First-principles data

Formula; System; Method; Remark; Result
Sb_Si substitutional defect at the (112) symmetric [1-10]-tilt grain boundary in C11b MoSi2; one solute atom per 0.82 nm²; RPBE; not checked against measurements; change in Griffith work of interfacial separation per solute atom (Rice-Wang, negative if embrittling), solute at the energetically preferred site on either fracture surface -1.82 eV
monoclinic (P21/c) HfO2 with La on 6.25% of the cation sites, Al on 6.25% of the cation sites and compensating vacancies on 3.12% of the O sites; stress-free, one quasi-random Hf28La2Al2O62 cell; r2SCAN meta-GGA; not checked against measurements; tr(ε_∞)/3 4.44
dangling bond on a twofold-coordinated N atom (two Si neighbors) close to the SiO2/Si3N4 interface; 6.0 Å into the amorphous Si3N4 from interface 2; TASK; "one site in one model; one charge is only metastable; the glass itself may hold the carrier; the same calculation in HSE06 missed its lab check"; E_t − E_v (+1/0), a-Si3N4 -0.73 eV
Be-doped rock-salt MgO (4 Be replacing Mg in 16 formula units); one quasi-random cell, (111) film at -1% biaxial strain, space group P1; r2SCAN+rVV10; "not checked against measurements; for one orientation of the dopants"; "strain energy relative to the unstrained cell 4.0 meV per formula unit; average in-plane stress (tensile positive) -3.6 GPa"